HISS predicts that Ti$_{3}$PO$_{2}$ (space group P$\bar{3}$m1) has an atomic volume of 11.2 Å³ per atom.

PBEsol predicts that InCo$_{6}$Fe$_{5}$ (space group Immm) ((001) biaxial strain, ε$_{∥}$ = +1.6%, ε$_{⊥}$ = 0) has a net spin moment of 1.97 Bohr magnetons per atom.

MACE-MPA-0 (machine-learned potential) predicts that Ni$_{3}$Pt$_{3}$GeSi$_{2}$ (space group I$\bar{4}$m2) has a K$_{0}$ of 166 GPa.

PBEsol gives VRhAuZn (space group I-4m2) an atomic volume of 14.1 Å³ per atom.

PET-OMat-S (machine-learned potential) gives Al$_{3}$Cu$_{3}$Ru (space group R3m) a K$_{0}$ of 123 GPa.

TASK predicts that Au2CdSiSe4 (space group Pmn21) has an optical absorption threshold at 10 per micron of 3.080 eV, an optical reflectance for 589 nm light of 22.56 %, a refractive index at 589 nm of 2.809, an absorption index k at 589 nm of 0.003, a refractive index at 193 nm of 2.019 and an absorption index k at 193 nm of 1.528.

r2SCAN predicts that Sb4MnSe8 (space group R-3m) (+1.6% biaxial strain in the (0001) plane) has an atomic volume of 26.8 Å³ per atom.

r2SCAN gives Au8Zn2Cd (space group C2/m) (remark: doubtful: the k-mesh, or the interpolation on it, may be too coarse) a length of lattice vector a of 14.74 Å, a lattice parameter b of 4.054 Å and a cell length c of 6.673 Å.

r2SCAN+D3(BJ) predicts that C$_{16}$H$_{20}$S$_{2}$ (space group P$\bar{1}$) has a length of lattice vector a of 6.728 Å, a lattice parameter b of 7.354 Å, a cell length c of 7.730 Å, a density ρ of 1.329 g/cm³, an average nearest-neighbour interatomic distance of 1.156 Å and a shortest bond length from H to its first coordination sphere of 1.081 Å.

PBEsol predicts that germanium diphosphide (space group Pa$\bar{3}$) has a heat of formation of 0.00 eV per atom.

PBEsol predicts that Ga$_{7}$N$_{3}$As$_{3}$Sb (space group Imm2) (-1% uniaxial strain parallel to [100]) has an atomic volume of 17.8 Å³ per atom.

ωB97X predicts that C4H12F4O2Se2Sn2 (space group P-1) (-1.2% uniaxial strain along [100]) has a calculated minimum direct band gap of 9.642 eV.

G0W0+BSE gives yttrium niobate (space group P$\bar{4}$m2) an E$_{b}$ (lowest direct exciton) of 0.395 eV, a lowest bright exciton energy of 3.296 eV and a RI at 589 nm (incl. excitons) of 2.520.

HSE06 predicts that Al$_{3}$In$_{4}$P$_{5}$As$_{2}$ (space group R3m) (+2% uniaxial strain parallel to [11$\bar{2}$0]) has an atomic volume of 24.3 Å³ per atom.

r2SCANh gives C$_{7}$H$_{5}$NO$_{5}$ (space group P$\bar{1}$) a calculated minimum direct band gap of 3.484 eV.

v2-sregTM gives MnFe$_{2}$ (space group Immm) (remark: not the ground state; doubtful) a density of states within about 0.2 eV of the Fermi energy of 0.997 states/eV per atom, an average Fermi velocity of 3.298 10⁵ m/s, a spin polarization P close to the Fermi level of -20.44 % and a highest spin moment of any atom of 1.754 μ_B.